PBE0-D3(BJ)//ωB97X-D3(BJ) gives the gas-phase dissociative electron attachment e⁻ + PH(tBu) → PH + tBu⁻ (remark: not checked against measurements) a reaction threshold energy from thermochemistry at 0 K of 2.73 eV.
optB88-vdW//r2SCAN+rVV10 predicts that the reaction O-H* + MoO2(acac)2 → O-MoO(OH)(acac)2* (MoO2(acac)2 = bis(acetylacetonato)dioxomolybdenum) on amorphous Ta2O5 surface with an OH density of 4.7 nm⁻² (1.27 nm² periodic slab model) (remark: r2SCAN+rVV10 missed its lab check on barriers; one patch of a glass that a learned potential made; the slab has a lower form) has a barrier height measured from the adsorbed state of 1.11 eV and an apparent barrier (transition state vs. separated reactants) of -0.98 eV.
PBE0-D3(BJ) on r2SCAN+rVV10 geometries predicts that the reaction Al-O + H2O → Al-OH + H-O of one molecule with one Al-O bond in Al2SiO5 in the amorphous state (breaking one 1.92 Å bond, chosen for its low saddle-point energy, between an attacked Al with 5 O ligands and a leaving O linking 3 Al at 124° and 127° to the bond) (remark: the same calculation in r2SCAN+rVV10 missed its lab check on reaction energies; a learned potential made the glass; other bonds change too; the search is unsure in glasses with a metal) has a product-state energy with the free molecule plus empty glass as the zero of energy (negative = more stable) of -1.39 eV.
ωB97M-V//r2SCAN+rVV10 gives InI3 adsorbate on a hydroxylated α-Al2O3(0001) surface with a bridging OH coverage of 15.3 per nm² (molecular adsorption, coverage 0.73 nm⁻²) (remark: not checked against measurements; counts from the monomer, though the vapour can be largely dimers) an E_slab+ads − E_slab − E_ads,free of -2.51 eV.
DD-r2SCAN predicts that H in an interstitial position complexed with a N atom occupying an O lattice site (H(i)–N(O)) in hexagonal lanthana (P-3m1, trigonal) (global-minimum configuration found for each charge state) (remark: the pair may not be bound; not checked against measurements) has an ε(2−/0) − E_v of 4.57 eV, a pressure coefficient of the energy separation from the VBM up to the (0/-2) level of 6 meV/GPa and a linear pressure coefficient of E_CBM − ε(0/-2) of -3 meV/GPa.
r2SCAN+rVV10//rev-vdW-DF2 predicts that the reaction SiH4* → SiH3* + H* on Sc/Si-terminated ScSi(010) (axes c < a < b) (remark: not checked against measurements) has a ΔE_rxn (species adsorbed separately) of -0.27 eV.
r2SCAN meta-GGA predicts that a Ga atom (bonded to 4 O; 3.92 Å from the defect) at an O vacancy holding one H (charge -1; as H on metal; the missing O was bonded to 1 In and 2 Zn; nearest metals Zn at 1.9 Å, In at 2.2 Å, Zn at 2.4 Å, Ga at 3.0 Å and Zn at 3.5 Å) in amorphous InGaZnO4 (remark: such values missed their lab check; a learned potential made the glass; metals trap two of the electrons, and in HSE06 such forms are almost never as stable as charge +1) has a C_Q (e²qQ/h) of ⁷¹Ga of 15.8 MHz and a quadrupolar asymmetry parameter η_Q of 0.61.
CCSD(T)//ωB97X-D3(BJ) gives the gas-phase dissociative electron attachment e⁻ + BH2(OMe) → BH(OMe) + H⁻ (remark: not checked against measurements) a reaction threshold energy from thermochemistry at 0 K of 3.71 eV.